Simulation summary

formula & system & method & remark & result \\
\hline
N$_{2}$H$_{4}$* → NH$_{2}$NH* + H* on EtCp-precovered Rh(111) (1.9 EtCp/nm²) & slab cell with a surface area of 1.57 nm² & harmonic transition-state theory on r2SCAN+rVV10//rev-vdW-DF2 & the same calculation in rev-vdW-DF2 missed its lab check on clean surfaces' barriers; any barrier to entering the layer is left out; the slab's lower magnetic state isn't used & log10(s$_{r}$) at 300 °C, with s$_{r}$ the reactive sticking coefficient without blocking by the layer -0.1 \\
reaction SiH$_{2}$I$_{2}$* → SiHI$_{2}$* + H* on Si-terminated CoSi$_{2}$(111) precovered with 3.4 acac per nm² & 1.49 nm² cell, acac: acetylacetonate & harmonic transition-state theory on r2SCAN+rVV10//rev-vdW-DF2 & the same calculation in rev-vdW-DF2 missed its lab check on clean surfaces' barriers; the layer has a lower arrangement that the search missed; the surface itself rearranges; counts from the reactant's rearranged layer; the top may be too high, as its layer is in a higher form than the reactant's & log10(s$_{r}$) at 300 °C, with s$_{r}$ the reactive sticking coefficient without blocking by the layer -20.4 \\
*MoO$_{2}$Cl$_{2}$ → *MoO$_{2}$Cl + *Cl on NH*-precovered Mo(321), 12.6 NH* nm⁻² & slab cell with a surface area of 1.11 nm² & harmonic transition-state theory on optB88-vdW//rev-vdW-DF2 & the same calculation in rev-vdW-DF2 missed its lab check on clean surfaces' barriers; the saddle has no imaginary mode on a rigid slab; may be too fast, as any rise to the separated fragments isn't counted & log10(s$_{r}$) at 300 °C, with s$_{r}$ the reactive sticking coefficient without blocking by the layer 0.0 \\
(CH$_{3}$)$_{3}$CNH$_{2}$* → CH$_{3}$C(CH$_{2}$)(CH$_{3}$)NH$_{2}$* + H* on Ru(0001) with 1.9 chd per nm² & 1.59 nm² cell, chd: 1,3-cyclohexadiene & harmonic transition-state theory on rev-vdW-DF2 & this method missed its lab check on clean surfaces' barriers; any barrier to entering the layer is left out; may be too fast, as any rise to the separated fragments isn't counted & log10(s$_{r}$) at 300 °C, with s$_{r}$ the reactive sticking coefficient without blocking by the layer -0.4 \\
reaction NiCp(NO)* → Ni(NO)* + (Cp)* on Ni-terminated δ-Ni2Si(100) (axes b < a < c) precovered with 13.4 Si per nm² & slab cell with a surface area of 1.05 nm² & harmonic transition-state theory on rev-vdW-DF2 & this method missed its lab check on clean surfaces' barriers; the barrier may be too high, as the path starts above the reactants' lowest state; the surface itself rearranges; DFT didn't follow the whole path; may be too fast, as any rise to the separated fragments isn't counted & base-10 logarithm of the reactive sticking coefficient at 300 °C 0.0 \\
reaction CoCp(CO)2* → CoCp(CO)* + CO* on Co/Si-terminated CoSi(100) precovered with 20.5 Co per nm² & slab cell with a surface area of 1.56 nm² & harmonic transition-state theory on RPBE//rev-vdW-DF2 & may include the slab's own magnetism; no saddle was found on the path; may be too fast, as any rise to the separated fragments isn't counted & base-10 logarithm of the reactive sticking coefficient at 300 °C 0.0 \\
reaction AlI3* → AlI2* + I* on Al-terminated θ-CuAl2(001) precovered with 15.7 Al per nm² & slab cell with a surface area of 1.46 nm² & harmonic transition-state theory on rev-vdW-DF2 & this method missed its lab check on clean surfaces' barriers; may be too fast, as any rise to the separated fragments isn't counted & base-10 logarithm of the reactive sticking coefficient at 300 °C 0.0 \\
reaction Ir(MeCp)(cod)* → Ir(MeCp)* + cod* on Ir(111) precovered with 7.4 O per nm² & 1.61 nm² cell, cod: 1,5-cyclooctadiene & harmonic transition-state theory on r2SCAN+rVV10//rev-vdW-DF2 & the same calculation in rev-vdW-DF2 missed its lab check on clean surfaces' barriers; DFT didn't follow the whole path; may be too fast, as any rise to the separated fragments isn't counted & log10(s$_{r}$) at 300 °C, with s$_{r}$ the reactive sticking coefficient without blocking by the layer -7.2 \\
RuF5* → RuF4* + F* on H-precovered, Al-terminated RuAl(100) (14.9 H/nm²) & surface cell area 1.07 nm² & harmonic transition-state theory on RPBE//rev-vdW-DF2 & the layer rearranges into a higher form than its reference, and a lower one may exist; any barrier to entering the layer is left out; may be too fast, as any rise to the separated fragments isn't counted & log10(s$_{r}$) at 300 °C, with s$_{r}$ the reactive sticking coefficient without blocking by the layer 0.0 \\
reaction SiH3CH3* → CH3* + SiH3* on Ru/Si-terminated CsCl-type RuSi(110) precovered with 13.4 O per nm² & slab cell with a surface area of 0.97 nm² & harmonic transition-state theory on RPBE//rev-vdW-DF2 & the layer has a lower arrangement that the search missed; the surface itself rearranges; counts from the reactant's rearranged layer; the top may be too high, as its layer is in a higher form than the reactant's; may include a further rebuilding of the surface & log10(s$_{r}$) at 300 °C, with s$_{r}$ the reactive sticking coefficient without blocking by the layer -46.9 \\
reaction Ni(dmap)2* → Ni(CH3N(CH3)CHCH(CH3)O)(dmap)* + H* on Ni/Si-terminated NiSi(111) precovered with 2.6 N(CH3)2 per nm² & 1.54 nm² cell, dmap: 1-dimethylamino-2-propoxide & harmonic transition-state theory on RPBE//rev-vdW-DF2 & the layer rearranges into a higher form than its reference, and a lower one may exist; any barrier to entering the layer is left out; may be too fast, as any rise to the separated fragments isn't counted & log10(s$_{r}$) at 300 °C, with s$_{r}$ the reactive sticking coefficient without blocking by the layer -29.9 \\
the reaction SiHCl3* → SiHCl2* + Cl* on Si-terminated MnP-type RhSi(011) (axes b < a < c) precovered with 3.8 PF3 per nm² & 1.58 nm² cell & harmonic transition-state theory on RPBE//rev-vdW-DF2 & may be too fast, as any rise to the separated fragments isn't counted & log10(s$_{r}$) at 300 °C, with s$_{r}$ the reactive sticking coefficient without blocking by the layer -26.4 \\
IrF$_{6}$(ad) → IrF$_{5}$(ad) + F(ad) on Al/Ir-terminated IrAl(110) precovered with CH$_{3}$CH(CH$_{2}$)CH$_{3}$ at 2.9 × 10¹⁴ cm⁻² & slab cell with a surface area of 1.02 nm² & harmonic transition-state theory on rev-vdW-DF2 & this method missed its lab check on clean surfaces' barriers; any barrier to entering the layer is left out; may be too fast, as any rise to the separated fragments isn't counted & log10(s$_{r}$) at 300 °C, with s$_{r}$ the reactive sticking coefficient without blocking by the layer 0.0 \\
the reaction Si2Cl6* → SiCl2SiCl3* + Cl* on Si-terminated PtSi(011) (axes b < a < c) precovered with 3.8 CH3 per nm² & 1.58 nm² cell & harmonic transition-state theory on RPBE//rev-vdW-DF2 & DFT didn't follow the whole path; may be too fast, as any rise to the separated fragments isn't counted & log10(s$_{r}$) at 300 °C, with s$_{r}$ the reactive sticking coefficient without blocking by the layer -17.9 \\
the reaction SiH3Cl* → SiH3* + Cl* on Si-terminated tetragonal WSi2(112) precovered with 14.5 Si per nm² & 1.24 nm² cell & harmonic transition-state theory on optB88-vdW//rev-vdW-DF2 & the same calculation in rev-vdW-DF2 missed its lab check on clean surfaces' barriers; the search may have missed a lower arrangement of the layer & base-10 logarithm of the reactive sticking coefficient at 300 °C -2.9 \\